1. CaPdGaGe (space group R3m): DFT-HSE06 (remark: doubtful: it includes the strain energy of another functional's geometry) ΔHf -0.65 eV atom⁻¹
2. AlInSSe2 (space group Cc): DFT-HSE06 (remark: doubtful: it includes the strain energy of another functional's geometry) enthalpy of mixing ΔH_mix from the Cc end members Al2SSe2 and In2SSe2 2.098 meV per atom
3. Sc2PbHfO6 (space group R3): DFT-PBEsol ΔHf -3.04 eV atom⁻¹
4. SrAgI2Br (space group C2): DFT-HSE06 (remark: without LO-TO splitting) highest-frequency Γ mode without LO–TO splitting 142 1/cm
5. SnSi3 (space group P-3m1), in the GeSi3 lattice: vdW-DF3-opt2 average DOS within approximately ±0.2 eV of the Fermi level 0.126 states/eV per atom
6. NbZn2Al3 (space group P4/mmm): DFT-PBEsol ΔHf -0.07 eV atom⁻¹
7. LaYTe2F2 (space group P2/m): CAM-B3LYP+SOC calculated VBM–CBM gap 3.60 eV
8. CsK4H5 (space group C2/m), -1.5% (001) biaxial strain, out-of-plane dimension fixed: mBJ calculated VBM–CBM gap 5.29 eV